First-principles data

Q: What does LAK on r²SCAN geometries give for an O atom (bonded to 4 In at 2.09 to 2.21 Å) in low-density amorphous InGaZnO4 (5.53 g/cm³) (defect-free, quenched sample 7) (remark: such values missed their lab check; a learned potential made the glass)?
A: The NQCC C_Q for ¹⁷O is -1.54 MHz.